Calculated properties

Within HISS, a single H₂ molecule in an interstitial position in amorphous InGaZnO₄ (mean over sites beside voids) (remark: a learned potential made the glass; not checked against measurements) is found to have a lowest elementary-step barrier from H₂ to a metal-bound hydrogen atom and a hydroxyl group in the 0 charge state of 0.58 eV and a lowest single-hop migration barrier of H₂ in charge state 0 of 0.97 eV.